The etch step (*Si)Si(OH)3 + H2O(g) + NH3(g) → *SiH + NH3(g) + Si(OH)4(g) (H2O breaking the last Si-Si back bond, with NH3 as the proton's relay; once the site has reacted with 2 H2O) on (111) surface of silicon with every outermost atom terminated by a single hydrogen atom (1.15 nm² slab model) was studied in r2SCAN+rVV10, where its ZPE correction to the activation energy from the adsorbed state equals 0.07 eV, its change in zero-point energy from the separated reactants to the transition state equals 0.25 eV and its ΔZPE for co-adsorption of both molecules prior to reaction equals 0.17 eV. Si on C's site in 4H-SiC (P63mc) (on the quasi-cubic site of C, net spin 1 μB at charge +1 and 0 μB at charge 0) was studied in DD-r2SCAN, where its charge-state transition level (0/+1) referenced to the VBM equals 0.42 eV and its charge-state transition level (0/+1) under the CBM equals 3.08 eV. the loss of one H atom from adsorbed CH$_{3}$N(C)CH$_{2}$ to the Ru(0001) surface, leaving CH$_{3}$N(C)CH* and H* was studied in harmonic transition-state theory on r2SCAN+rVV10//rev-vdW-DF2 (remark: the same calculation in rev-vdW-DF2 missed its lab check on barriers), where its log10 of the forward rate constant in s⁻¹ at 200 °C equals 8.6, its log10 of the forward rate constant in s⁻¹ at 300 °C equals 9.5, its log10 of the forward rate constant in s⁻¹ at 400 °C equals 10.1 and its log10 of the site-normalized backward rate constant in s⁻¹ at unit coverages, 300 °C equals 7.1. Antimony at the zirconium position in m-zirconium oxide (charge 0, spin 1/2, about C1 symmetry, nucleus: Sb with 6 O at 2.01 to 2.30 Å, part of the defect and with the most spin) was studied in DD-PBE0 on HSE06 geometries (remark: this charge is never the stable one), where its ¹²¹Sb NQCC equals 127 MHz and its site spin magnetisation (Voronoi-cell integration) equals 0.328 electrons. gaseous Ni(C2H4)(CO)2 (name: dicarbonyl(ethylene)nickel) was studied in PBE0-D3(BJ)//ωB97X-D3(BJ) (remark: not checked against measurements), where its E(neutral) − E(anion) with both at the neutral equilibrium geometry equals 0.22 eV, its adiabatic electron affinity equals 0.41 eV and its negative-ion vertical detachment energy equals 0.54 eV. Within DD-PBE0 on HSE06 geometries, a gallium-on-nitrogen antisite defect in gallium mononitride (charge -1, spin 1/2, about Cs symmetry, nucleus: N with 4 Ga at 1.92 to 1.96 Å, 3.28 Å from the atom with the most spin, mean of 4 alike) is found to have an isotropic ¹⁴N hfcc of 16.6 MHz, a nitrogen-14 anisotropic hyperfine parameter (A∥ − a)/2 of 2.59 MHz, a ¹⁴N nuclear quadrupole coupling constant of -0.51 MHz and a site spin magnetisation (Voronoi-cell integration) of 0.054 electrons. WOCl$_{4}$ + CH$_{3}$OH → W(CH$_{3}$O)(OH)Cl$_{4}$ (addition, gas phase) was studied in ωB97M-V//ωB97X-D3(BJ) (ωB97X-V for some structures), where its Eckart tunneling coefficient of the highest-lying transition state at 100 °C equals 4.6, its Eckart tunneling coefficient of the highest-lying transition state at 200 °C equals 2.4, its Eckart tunneling coefficient of the highest-lying transition state at 300 °C equals 1.8 and its Eckart tunneling coefficient of the highest-lying transition state at 400 °C equals 1.5. An O atom (bonded to 2 In and 2 Zn; 3.66 Å from the defect) at an O vacancy (charge 0; the missing O was bonded to 3 In and 1 Zn; nearest metals In at 1.8 Å, Zn at 1.8 Å, In at 2.2 Å, In at 2.9 Å and Zn at 3.7 Å) in amorphous In-Ga-Zn oxide (In:Ga:Zn = 1:1:2) was studied in LAK on r2SCAN geometries (remark: such values missed their lab check; a learned potential made the glass), where its nuclear quadrupole coupling constant C_Q of ¹⁷O equals 1.96 MHz. the reaction Ni(EtCp)2(g) + 3 AlH(CH3)2(g) → NiAl(s) + 2 Al(CH3)3(g) + 2 cyclo[C(CHCH3)CHCHCHCH](g) + 5/2 H2(g) was studied in optB88-vdW//rev-vdW-DF2 (remark: this method missed its lab check, putting depositions too far uphill), where its ΔE$_{elec}$ of reaction equals -1.12 eV, its reaction free energy at 200 °C with each gas at 1 bar equals -2.73 eV, its reaction free energy at 300 °C with each gas at 1 bar equals -3.02 eV and its reaction free energy at 400 °C with each gas at 1 bar equals -3.31 eV. bulk Ge (Fd-3m) containing Sb_Ge defects at a site fraction of 0.781% (3.4×10²⁰ cm⁻³) (neutral dopants in a periodic supercell, undoped r2SCAN lattice parameters, without SOC, CBM taken at L) was studied in r2SCAN (remark: the same calculation in HSE06 missed its lab check; the sampled k-points may miss some valleys), where its E$_{F}$ − E$_{V}$ equals 0.735 eV, its absorption-edge blueshift equals 0.369 eV, its m*$_{e}$,opt equals 0.146 m0 and its unscreened Drude plasma energy equals 1.80 eV. An H atom (neighbours Ga at 1.64 Å (which has 3 O), In at 1.98 Å (4 O); nearest O at 2.64 and 2.73 Å) at an O vacancy holding two H (charge 0; as two H on metals; the missing O was bonded to 2 In and 1 Ga; nearest metals Ga at 1.7 Å, In at 2.0 Å, In at 2.4 Å, Ga at 3.3 Å and Zn at 3.8 Å) in underdense amorphous InGaZnO$_{4}$ of density 4.75 g/cm³ was studied in r2SCAN (remark: such values missed their lab check, which had only other elements; a learned potential made the glass), where its electric quadrupole coupling constant C_Q of the ²H nucleus equals 0.082 MHz and its quadrupole asymmetry parameter η equals 0.03. Within optB88-vdW//r2SCAN+rVV10, the reaction O-H* + MoF6 → O-MoF5* + HF on β-Si3N4(0001) with 6.0 OH and 6.0 NH per nm² (1.50 nm² cell) (remark: r2SCAN+rVV10 missed its lab check on barriers; includes a surface proton's move; the slab has a lower form) is found to have a reaction barrier from the adsorbed state of 1.12 eV. the reaction Mo(C6H6)2* + O* → Mo(cyclo[CCHCHCHCHCH])(C6H6)* + OH* on Mo(110) precovered with 9.1 O per nm² (lateral cell area: 1.75 nm²) was studied in rev-vdW-DF2 (remark: this method missed its lab check on clean surfaces' barriers; the barrier may be far too high, as the path may not begin at the reactant's lowest pose), where its transition-state energy relative to the separately adsorbed reactants equals 1.80 eV. Within harmonic transition-state theory on rev-vdW-DF2, SiCl$_{3}$I* dissociation to SiCl$_{3}$* + I* over Si-terminated HfSi(210) (lattice constants b < c < a) (remark: this method missed its lab check on barriers; the barrier may be too low, as DFT didn't follow the whole path; it probably has a faster way to split) is found to have a log10 of the site-normalized backward rate constant in s⁻¹ at unit coverages, 300 °C of 2.6 and a log10 of the reaction probability per gas-surface collision at 300 °C of 0.0. SiH3(NMe2) adsorbed on bare TiN(100) (molecularly adsorbed at 0.86 per nm²) was studied in vdW-DF2, where its shortest bond from adsorbate Si to surface N equals 1.78 angstrom. Within ωB97M-V//ωB97X-D3(BJ), the gas-phase dissociation BCl2(NMe3)⁺ → BCl2⁺ + NMe3 (remark: not checked against measurements) is found to have a dissociation energy at 0 K of 3.61 eV. Within DD-r2SCAN, titanium at an interstitial site in monoclinic hafnium dioxide (energetically preferred configuration in each charge state) (remark: not checked against measurements) is found to have a lowest eigenvalue of the elastic dipole tensor in charge state +4, with the Fermi level at the VBM (positive for lattice expansion) of 3.0 eV, a middle of the three eigenvalues of the elastic dipole P, charge state q = +4, Fermi level pinned at the VBM, P > 0 for expansion of 16.4 eV and a P$_{max}$(q = +4, E$_{F}$ = E$_{VBM}$), largest eigenvalue of the elastic dipole tensor (positive = expansion) of 30.1 eV. gaseous ReMe3 (name: trimethylrhenium) was studied in ωB97M-V without VV10//ωB97X-D3(BJ) (remark: not checked against measurements), where its average static electronic dipole polarizability equals 13.7 Å³. Lanthanum at the hafnium position in ordered Hf$_{0.5}$Zr$_{0.5}$O$_{2}$ (Pc) (ferroelectric orthorhombic phase with alternating (001) planes of Hf and Zr, q = 0, S = 1/2, near-C1 symmetry) was studied in PBEsol on HSE06 geometries (remark: a lower, rearranged state exists; the defect's images may have set the spin's place), where its total net spin on hafnium atoms equals -0.02 electrons, its total net spin on lanthanum atoms equals 0.01 electrons, its total net spin on oxygen atoms equals 1.02 electrons and its total net spin on zirconium atoms equals -0.01 electrons. the gas-phase dissociative ionization e⁻ + IrMe3 → IrMe2 + CH3⁺ + 2 e⁻ was studied in B2GP-PLYP-D3(BJ)//ωB97X-D3(BJ) (remark: not checked against measurements), where its thermodynamic threshold (T = 0 K) equals 12.48 eV. A carbon–hydrogen defect pair (C$_{\mathrm{O}}$–H$_{\mathrm{i}}$) in alpha-quartz silicon(IV) oxide (charge 0, spin 1/2, about C1 symmetry, nucleus: Si with 3 O at 1.61 to 1.62 Å and 1 C at 1.80 Å, 1.8 Å from the atom with the most spin, mean of 2 alike) was studied in HSE06 (remark: the isotropic part lacks core polarization), where its ²⁹Si isotropic hf coupling (A$_{xx}$ + A$_{yy}$ + A$_{zz}$)/3 equals 50.0 MHz and its ²⁹Si dipolar hyperfine coupling T (A∥ = a$_{iso}$ + 2T) equals -1.88 MHz. polar orthorhombic (Pca21) Hf0.5Zr0.5O2 with Al on 3.12% of the cation sites, Ga on 3.12% of the cation sites and compensating vacancies on 1.56% of the O sites (stress-free, one quasi-random Hf15Zr15AlGaO63 cell, uniform polarization reversal with the polar and spacer layers swapping roles) was studied in r2SCAN+rVV10 (remark: not checked against measurements), where its transition-state energy for polarization switching, relative to the initial polar state equals 44.4 meV per formula unit, its energy difference between the reversed and initial states at fixed dopant positions equals 24.4 meV per formula unit and its half the switched polarization along c equals 44.6 μC/cm². Within r2SCAN, an In atom (bonded to 4 O; to 5 O without the defect; 2.64 Å from the defect) at an O vacancy holding one H (charge +1; as H on metal; the missing O was bonded to 3 In and 1 Zn; nearest metals Zn at 1.8 Å, In at 2.1 Å, In at 2.3 Å, In at 2.6 Å and In at 3.4 Å) in a-InZnO (In:Zn = 2:1) (remark: such values missed their lab check, which had only other elements; a learned potential made the glass) is found to have a ¹¹⁵In quadrupole coupling C_Q (eQV_zz/h) of 362 MHz and a quadrupole asymmetry parameter η of 0.80. Within RPBE on r2SCAN+rVV10 geometries, Y adatom on free-standing single-layer 1H-MoS$_{2}$ containing three empty S columns about one ring (remark: not checked against measurements; leaving the opening costs more) is found to have a trans-sheet penetration energy barrier measured from the as-landed position of 3.44 eV. O-doped wurtzite Ga$_{0.75}$Sc$_{0.25}$N with O on 12.5% of anion sites and charge-compensating vacancies on 4.17% of cation sites (no applied stress, one quasirandom Ga$_{34}$Sc$_{12}$N$_{42}$O$_{6}$ supercell, single-domain homogeneous reversal by way of the h-BN-type structure) was studied in PBEsol (remark: the same calculation in r2SCAN+rVV10 missed its lab check; real films switch at far lower fields), where its forward-switching intrinsic E$_{c}$, from the steepest gradient of the energy–polarization path equals 24.4 MV/cm and its E$_{c}$ (intrinsic, max. path slope, backward) equals 24.0 MV/cm. the aqueous species AlBr(H$_{2}$O)$_{5}$²⁺ (singlet octahedral complex) was studied in B3LYP-D4/C-PCM with 12 explicit outer waters, where its Al–Br bond length (avg.) equals 2.552 angstrom, its Al–water bond distance (avg.) equals 1.908 angstrom, its n$_{HB}$ donated to outer-shell waters equals 10 and its total number of HBs accepted from the outer solvating waters equals 1. Within B2GP-PLYP-D3(BJ)//ωB97X-D3(BJ), the I-loss channel forming HfI$_{3}$⁻ in DEA to gaseous HfI$_{4}$ (remark: not checked against measurements; a ground state's spin is unsure) is found to have a thermodynamic threshold (T = 0 K) of 2.58 eV. polar Pca2₁ ZrO$_{2}$ with cation-site Ga and anion-site F fractions of 6.25% and 3.12% respectively (cell relaxed to zero stress, single Zr$_{30}$Ga$_{2}$O$_{62}$F$_{2}$ SQS, all units switched together through Pbcm, oxygen penetrating the cation planes) was studied in r2SCAN+rVV10, where its cell volume per cation at the saddle point equals 32.91 Å³ and its computed E$_{g}$ (at the transition state) equals 4.51 eV. substitutional Si on the Al sublattice at the L12 Al$_{3}$Sc Σ11[1$\bar{1}$0](113) STGB (one segregated atom for every 1.11 nm² of boundary) was studied in RPBE (remark: not checked against measurements), where its energy change on moving the solute from a substitutional site in bulk Al$_{3}$Sc to the most stable segregation site equals -0.29 eV. A Zn atom (bonded to 4 O; 2.73 Å from the defect) at interstitial H (charge -1; as a hydroxyl; nearest metals Zn at 2.6 Å, Zn at 2.6 Å, Zn at 2.6 Å, Zn at 2.7 Å and Zn at 2.7 Å) in a-GaZnO (Ga:Zn = 2:1) was studied in HSE06 on r2SCAN geometries (remark: such values missed their lab check; a learned potential made the glass; metals trap two of the electrons, and in HSE06 such forms are almost never as stable as charge +1; includes a lasting rearrangement of the glass), where its ⁶⁷Zn NMR quadrupolar coupling parameter C_Q equals 30.7 MHz. Within CCSD(T)//ωB97X-D3(BJ), the reaction IrF$_{4}$(g) + e⁻ → IrF$_{3}$⁺(g) + F(g) + 2e⁻ (remark: not checked against measurements; includes a large, rough spin-orbit shift; a ground state's spin is unsure) is found to have a thermodynamic threshold (T = 0 K) of 14.63 eV. an isolated pair of neutral Li and Cd atoms (lowest electronic state found, spin-unrestricted) was studied in scalar-relativistic r2SCAN, where its net number of unpaired electrons at 0.1 Å equals 3, its net number of unpaired electrons at 0.125 Å equals 3, its net number of unpaired electrons at 0.15 Å equals 3, its net number of unpaired electrons at 0.2 Å equals 3, its net number of unpaired electrons at 0.25 Å equals 1 and its net number of unpaired electrons at 0.3 Å equals 1.